- pyrite CuS2: DFT (r2SCAN) mass density 4.38 g cm⁻³, energy relative to the most stable decomposition products 11 meV/atom, E_coh 3.45 eV atom⁻¹, electronic density of states at the Fermi level N(EF) 0.48 per eV per atom; vs expt.: density 4.24 g/cm³ (pyrite type)
- LaTe2 [Pma2]: r²SCAN+rVV10 mass density 6.81 g cm⁻³, energy relative to the most stable decomposition products -28 meV/atom, E_coh 4.72 eV atom⁻¹, electronic density of states at the Fermi level N(EF) 0.09 per eV per atom; vs expt.: LaTe2 (Fe2As structure, P4/nmm): density 6.82 g/cm³